Si(100)-(2×1) slab with one OH at the same end of every dimer in a row and one H at the opposite end, surface O atom (bonded to Si, and to Hf of the adsorbate; 0.2 Å above the adsorbate-free surface's top heavy atom) beside reacted Hf(NEtMe)4 (turned into C12H33HfN4 (with H from the slab, on O)), adsorption density 0.42 nm⁻²; PBEsol ΔSCF on r2SCAN+rVV10 geometries (remark: its lab check passed, but had no case like this; other products may be lower); E_B(O 1s) (adsorbate-free surface E_vac = 0, calibrated to one experimental line) 534.75 eV
α-cristobalite SiO2(101) surface with 4.9 single silanol groups per nm², surface O atom (bonded to H and Si, and to Zr of the adsorbate; level with the adsorbate-free surface's top heavy atom) beside the adsorbed product of the step O-Zr(NMe2)3* + NH3 → O-Zr(NH2)(NMe2)2* + HNMe2 (earlier: Zr(NMe2)4 binds at O-H and loses NMe2 as HNMe2), adsorption density 0.61 nm⁻²; PBEsol ΔSCF on r2SCAN+rVV10 geometries (remark: its lab check passed, but had no case like this; the product may have lower forms); E_B(O 1s) (adsorbate-free surface E_vac = 0, calibrated to one experimental line) 538.84 eV; E_B(O 1s) − E_B(substrate O 1s) 0.90 eV
hydroxylated monoclinic HfO2(-111), with 2.3 terminal OH and 2.3 bridging OH per nm², surface O atom (bonded to 2 H and Hf; donating 2 H bonds to O; 0.1 Å above the adsorbate-free surface's top heavy atom) beside reacted acetylacetone (enol) (split into C5H7O2 (on Hf) and H (on O)), coverage 0.76 per nm²; PBEsol ΔSCF on r2SCAN+rVV10 geometries (remark: its lab check passed, but had no case like this; other products may be lower); E_B(O 1s) (adsorbate-free surface E_vac = 0, calibrated to one experimental line) 538.15 eV; E_B(O 1s) − E_B(substrate O 1s) 2.80 eV
clean (0001) surface of ruthenium, O atom (bonded to N, and to Ru of the surface) of intact adsorbed N2O, adsorption density 0.99 nm⁻²; r2SCAN ΔSCF on r2SCAN+rVV10 geometries (remark: at best metastable, as a reacted form is lower); O 1s core-level binding energy (CLBE, Fermi-level reference, aligned to one measured peak) 530.10 eV
hydroxylated α-Al2O3(0001) slab carrying 15.3 bridging OH groups per square nanometer of surface, surface O atom (bonded to 2 Al, and to Hf of the adsorbate; accepting an H bond from O; level with the adsorbate-free surface's top heavy atom) beside the adsorbed product of the step O-H* + Hf(OtBu)4 → O-Hf(OtBu)3* + tBuOH, adsorption density 0.73 nm⁻²; PBEsol ΔSCF on r2SCAN+rVV10 geometries (remark: its lab check passed, but had no case like this; the product may have lower forms); E_B(O 1s) (adsorbate-free surface E_vac = 0, calibrated to one experimental line) 533.68 eV; E_B(O 1s) − E_B(substrate O 1s) -0.66 eV
amorphous InGaZnO4 with 6.9 OH per nm², surface O atom (bonded to 2 H and In; donating an H bond to O; 0.2 Å above the adsorbate-free surface's top heavy atom) beside reacted H2S (split into SH (on Zn) and H (on O)), coverage 0.86 per nm²; PBEsol ΔSCF on r2SCAN+rVV10 geometries (remark: its lab check passed, but had no case like this; one small patch, and a learned potential made the glass; the surface is metastable, as it has a lower form; other products may be lower); E_B(O 1s) (adsorbate-free surface E_vac = 0, calibrated to one experimental line) 538.19 eV; E_B(O 1s) − E_B(substrate O 1s) 3.55 eV
monoclinic HfO2(010) slab contacted on both sides by TiN(001), with a surplus of 7.5 O atoms nm⁻², O atom (bonded to 4 Ti at 2.00 to 2.31 Å; 0.3 Å from the defect's centre; 0.3 Å into the electrode from the electrode's outer plane) at an N vacancy (in the electrode's outer plane) in a stack; r2SCAN ΔSCF (remark: atoms' shifts narrowly missed their lab check; one small model of the interface; includes a wider rearrangement of the stack; atoms move off their sites); O 1s core-electron binding energy (CEBE) from the Fermi level, with one-line calibration to experiment 530.21 eV
bare Ir(111), O atom (in CO; bonded to C) of the adsorbed product of the step CoCp(CO)2 → Co(C5H5)(CO)* + CO*, coverage 0.98 per nm²; PBEsol ΔSCF on r2SCAN+rVV10 geometries (remark: its lab check passed, but had no case like this; the product may have lower forms); O 1s core-level binding energy (CLBE, Fermi-level reference, aligned to one measured peak) 530.28 eV
β-Si3N4(0001) with 6.0 NH2 and 6.0 NH per nm², O atom (in C10H14IrO4; bonded to C and Ir; one of 4 alike) of the adsorbed product of the step N-H* + Ir(acac)3 → N-Ir(acac)2* + Hacac, coverage 0.67 per nm²; PBEsol ΔSCF on r2SCAN+rVV10 geometries (remark: its lab check passed, but had no case like this; the product may have lower forms; less sure, as electrons probably drifted into a level that the hole pulls down); E_B(O 1s) (adsorbate-free surface E_vac = 0, calibrated to one experimental line) 536.12 eV
bare, unpassivated (110) NiAl, O atom (bonded to C, and to Al of the surface) of intact adsorbed COS, adsorption density 1.08 nm⁻²; PBEsol ΔSCF on r2SCAN+rVV10 geometries (remark: its lab check passed, but had no case like this; at best metastable, as a reacted form is lower); O 1s core-level binding energy (CLBE, Fermi-level reference, aligned to one measured peak) 530.93 eV